Computed values

ZnInTlSiTe₄ (I222, #23) by r²SCAN (remark: doubtful: the cell and its end members may not have kept one structure) → mixing energy relative to Tl₂ZnSiTe₄ and In₂ZnSiTe₄ in the I4̄2m structure 1.368 meV per atom